Calculated properties

H transfer to the surface, SiHOC(CH$_{3}$)(CHC(CH$_{3}$)(O))* → SiOC(CH$_{3}$)(CHC(CH$_{3}$)(O))* + H*, on Ir(100) | optB88-vdW//rev-vdW-DF2 (remark: not checked against measurements) | reaction energy relative to isolated adsorbed species, without coadsorbate interactions: -0.28 eV
dissociation of adsorbed Al(CH$_{3}$)$_{3}$ into adsorbed Al(CH$_{3}$)$_{2}$ and CH$_{3}$ on Al/Ni-terminated NiAl(110) with 1.2 1,4-diisopropyl-1,4-diazabutadiene (iPr-dad) per nm² already adsorbed, 1.64 nm² cell, iPr-dad: 1,4-diisopropyl-1,4-diazabutadiene | rev-vdW-DF2 (remark: this method puts whole depositions too far uphill) | reaction energy relative to isolated adsorbed species, without coadsorbate interactions: -0.12 eV
CH$_{2}$C(O)CHCC + O → CHC(O)CHCC + OH reaction with all species adsorbed on Rh(100) | optB88-vdW//rev-vdW-DF2 (remark: not checked against measurements) | reaction energy relative to isolated adsorbed species, without coadsorbate interactions: 0.36 eV
surface reaction AlH(CH$_{3}$)$_{2}$Cl* + NiCl* ⟶ Al(CH$_{3}$)$_{2}$Cl* + NiHCl* on the Al-terminated Ni$_{2}$Al$_{3}$(10-11) slab | rev-vdW-DF2 (remark: this method puts whole depositions too far uphill) | reaction energy relative to isolated adsorbed species, without coadsorbate interactions: -0.01 eV